When the gas-phase EI fragmentation CoHCl + e⁻ → [CoCl]⁺ + H + 2e⁻ is calculated with ωB97M-V//ωB97X-D3(BJ) (remark: not checked against measurements), the thermochemical threshold at 0 K is 11.35 eV.